Simulation summary

Calculations on a gain peak (mostly the O-H stretch of hydrogen-bonded OH bonded to Si; the lower in wavenumber of 2 such) in the infrared difference spectrum (after less before, reacting groups only, field normal to the surface, 20 cm-1 line width) of the step Ru(chd)(CO)3 → Ru(chd)(CO)2* + CO (chd = 1,3-cyclohexadiene) on (101) surface of α-cristobalite SiO₂ with 4.9 Q³ silanols/nm² (cell area 1.6 nm²) with r²SCAN+rVV10 (remark: such values missed their lab check in r2SCAN+rVV10; the product may have lower forms) yield a harmonic frequency ω of 3682 cm⁻¹.